First-principles data

[DFT-PBEsol] α-cristobalite SiO2(101) surface with 4.9 single silanol groups per nm², band of the O-H stretch of OH bonded to Si (one mode per cell) at the reacting site after the step O-H* + SiMe3(NMe2) → O-SiMe3* + HNMe2, cell covering 1.6 square nanometres (remark: such values missed their lab check in r2SCAN+rVV10; the product may have lower forms): band position (harmonic approximation) = 3713 cm^-1